Calculated properties

| Formula | Symmetry | Method | Strongest infrared line [cm-1] | Strongest infrared line's intensity [km/mol] | Total infrared intensity [km/mol] | Highest polar longitudinal frequency [cm-1] |
|---|---|---|---|---|---|---|
| Ag2Nb4O11 | Cc | r²SCAN | 434 | 2367 | 32254 | 884 |
| SnSr$_{2}$SeS$_{3}$ | Ama2 | r²SCAN+rVV10 and r²SCAN | 191 | 389 | 1946 | 373 |
| TaCu$_{2}$TlS$_{4}$ | Ama2 | r²SCAN | 416 | 229 | 996 | 435 |
| YBiCu2O2Se2 | P4mm | r²SCAN | 312 | 3361 | 6567 | 533 |
| AlGaCu$_{2}$Se$_{2}$S$_{2}$ | C2 | r²SCAN | 417 | 438 | 1989 | 441 |
| As$_{2}$TeSe$_{2}$ | R3m | r²SCAN+rVV10 and r²SCAN | 33 | 5079 | 6182 | 236 |
| AlZnPSe | R3m | r²SCAN | 437 | 737 | 1390 | 473 |
| HgP$_{2}$ | P6$_{3}$/mmc | r²SCAN+rVV10 and r²SCAN | 57 | 3.93 | 5.95 | 59 |
| Au$_{6}$Cs$_{4}$S$_{5}$ | P31m | r²SCAN+rVV10 and r²SCAN | 306 | 230 | 905 | 357 |
| monoclinic V$_{2}$O$_{3}$ | - | r²SCAN+U and HSE06 | 490 | 1079 | 5047 | 767 |
| molybdomenite (PbSeO$_{3}$) | - | r²SCAN | 716 | 891 | 3082 | 814 |
| Ba2CrO4 | Pnma | r²SCAN+U and HSE06 | 684 | 1175 | 5337 | 819 |
| Mo$_{3}$BaO$_{10}$ | P2$_{1}$/c | r²SCAN | 578 | 4733 | 15864 | 1003 |
| Cu$_{2}$La$_{2}$O$_{2}$TeSe | P4mm | r²SCAN | 292 | 2904 | 5558 | 526 |
| SnBeAsP | I2$_{1}$2$_{1}$2$_{1}$ | r²SCAN | 542 | 323 | 1118 | 560 |
| kuksite (Pb$_{3}$Zn$_{3}$TeO$_{14}$P$_{2}$) | - | r²SCAN | 1049 | 2240 | 15210 | 1101 |
| Sr$_{3}$Ga$_{3}$Ge$_{2}$NbO$_{14}$ | P321 | r²SCAN | 620 | 1921 | 16449 | 832 |
| AgSrF$_{6}$ | P-1 | r²SCAN and HSE06 | 405 | 393 | 1603 | 621 |
| Na2MnP5O15 | P21/m | r²SCAN+U and HSE06 | 986 | 3267 | 16737 | 1342 |
| MgBeSn2P4 | I-4 | r²SCAN | 477 | 1102 | 3103 | 532 |
| RhSiTe$_{3}$ | R-3 | r²SCAN+rVV10 and r²SCAN | 362 | 111 | 161 | 364 |
| Ba4P2S | Fd-3m | r²SCAN+rVV10 and r²SCAN | 193 | 1854 | 2551 | 254 |
| Mo$_{3}$Se$_{2}$S$_{4}$ | P-6m2 | r²SCAN+rVV10 and r²SCAN | 294 | 97.6 | 180 | 465 |
| Cd$_{2}$HgS$_{3}$ | Cmc2$_{1}$ | r²SCAN+rVV10 and r²SCAN | 209 | 596 | 1834 | 301 |